HSE06 predicts that substitutional Sb on the Ga site (Sb_Ga) in GaAl3P4 in P-43m, No. 215 (alloy with ordered site occupancies) has a minimum Sb–P interatomic distance in charge state +2 of 2.48 Å, an off-center distance of the Sb dopant, charge state +2 of 0.00 Å, a minimum Sb–P interatomic distance in charge state 0 of 2.63 Å and an off-center distance of the Sb dopant, charge state 0 of 0.03 Å.